Computed values

r²SCAN predicts that a Ga atom (bonded to 4 O; 2.47 Å from the defect) at an O vacancy holding two H (charge +2; as one H on metal and a hydroxyl; the missing O was bonded to 2 In, 1 Ga and 1 Zn; nearest metals Ga at 1.7 Å, In at 2.2 Å, Zn at 2.6 Å, In at 2.7 Å and Ga at 3.7 Å) in amorphous In-Ga-Zn-O (In:Ga:Zn = 1:3:2) (remark: such values missed their lab check; a learned potential made the glass) has a quadrupole coupling C_Q of ⁷¹Ga of 37.1 MHz and a field-gradient asymmetry η of 0.71.

HSE06 on r2SCAN geometries predicts that a Ga atom (bonded to 4 O; 3.72 Å from the defect) at an O vacancy (charge +2; the missing O was bonded to 3 In; nearest metals In at 2.2 Å, In at 2.3 Å, In at 2.4 Å, Zn at 2.8 Å and Ga at 3.4 Å) in amorphous InGaZnO₄ generated with a cooling rate of 3 K/ps (remark: such values missed their lab check; a learned potential made the glass; includes a lasting rearrangement of the glass) has a quadrupole coupling C_Q of ⁷¹Ga of -23.2 MHz.

HSE06 on r2SCAN geometries predicts that a Ga atom (bonded to 4 O at 1.87 to 1.91 Å) in amorphous Ga₂O₃ (a-Ga₂O₃) (non-defective cell, melt-quench realization 4) (remark: such values missed their lab check; a learned potential made the glass) has a quadrupole coupling C_Q of ⁷¹Ga of -18.3 MHz.

LAK on r2SCAN geometries predicts that a Ga atom (bonded to 5 O; 3.77 Å from the defect) at an O vacancy holding one H (charge +1; as H on metal; the missing O was bonded to 4 Ga; nearest metals Ga at 1.8 Å, Ga at 2.0 Å, Ga at 2.2 Å, Ga at 2.2 Å and Ga at 3.3 Å) in amorphous In-Ga-O with In:Ga = 1:2 (remark: such values missed their lab check; a learned potential made the glass) has a quadrupole coupling C_Q of ⁷¹Ga of -14.3 MHz.

r²SCAN predicts that a Ga atom (bonded to 5 O; 3.98 Å from the defect) at an O vacancy (charge +2; the missing O was bonded to 3 Ga; nearest metals Ga at 2.0 Å, Ga at 2.1 Å, Ga at 2.2 Å, Zn at 2.7 Å and Zn at 3.1 Å) in amorphous In-Ga-Zn-O (In:Ga:Zn = 1:2:1) (remark: such values missed their lab check; a learned potential made the glass; the sign means little, as η is near 1) has a quadrupole coupling C_Q of ⁷¹Ga of 19.3 MHz and a field-gradient asymmetry η of 0.90.

HSE06 on r2SCAN geometries predicts that a Ga atom (bonded to 4 O at 1.82 to 1.89 Å) in amorphous In-Ga-O with In:Ga = 3:1 (non-defective cell, melt-quench realization 3) (remark: such values missed their lab check; a learned potential made the glass) has a quadrupole coupling C_Q of ⁷¹Ga of 21.9 MHz.

LAK on r2SCAN geometries predicts that a Ga atom (neighbours O at 1.87, 1.90 and 2.00 Å; H at 1.58 Å; nearest metal In at 3.05 Å; 1.58 Å from the defect) at an O vacancy holding one H (charge +1; as H on metal; the missing O was bonded to 1 In and 2 Ga; nearest metals Ga at 1.8 Å, In at 2.3 Å, Ga at 2.7 Å, In at 3.6 Å and In at 3.6 Å) in amorphous In-Ga-Zn-O (In:Ga:Zn = 4:1:1) (remark: such values missed their lab check; a learned potential made the glass) has a quadrupole coupling C_Q of ⁷¹Ga of 29.2 MHz and a field-gradient asymmetry η of 0.39.

HSE06 on r2SCAN geometries gives a Ga atom (bonded to 4 O; 3.97 Å from the defect) at an O vacancy (charge +2; the missing O was bonded to 2 In, 1 Ga and 1 Zn; nearest metals Zn at 2.1 Å, In at 2.5 Å, In at 2.5 Å, Ga at 2.7 Å and In at 3.5 Å) in amorphous In-Ga-Zn oxide (In:Ga:Zn = 3:1:1) (remark: such values missed their lab check; a learned potential made the glass; includes a lasting rearrangement of the glass; the sign means little, as η is near 1) a quadrupole coupling C_Q of ⁷¹Ga of 19.6 MHz.

HSE06 on r2SCAN geometries predicts that a Ga atom (bonded to 4 O; 3.39 Å from the defect) at interstitial H (charge -1; as H on metal; nearest metals Ga at 1.7 Å, Ga at 2.0 Å, Ga at 2.5 Å, Zn at 2.9 Å and Ga at 3.1 Å) in amorphous Ga-Zn-O with Ga:Zn = 5:1 (remark: such values missed their lab check; a learned potential made the glass; usually not the lowest form at this charge) has a quadrupole coupling C_Q of ⁷¹Ga of -16.6 MHz.

LAK on r2SCAN geometries predicts that a Ga atom (bonded to 6 O; to 5 O without the defect; 3.65 Å from the defect) at interstitial H (charge -1; as H on metal; nearest metals Ga at 1.8 Å, In at 2.0 Å, In at 2.7 Å, In at 3.0 Å and Ga at 3.0 Å) in amorphous In-Ga-Zn-O (In:Ga:Zn = 2:2:1) (remark: such values missed their lab check; a learned potential made the glass; usually not the lowest form at this charge) has a quadrupole coupling C_Q of ⁷¹Ga of -17.9 MHz.

r2SCAN with semicore states gives a Ga atom (bonded to 4 O at 1.80 to 1.91 Å) (the lower in coupling of 2 such) in amorphous In-Ga-Zn-O (In:Ga:Zn = 2:1:1) (non-defective cell, melt-quench realization 1) (remark: such values missed their lab check; a learned potential made the glass) a quadrupole coupling C_Q of ⁷¹Ga of 17.5 MHz.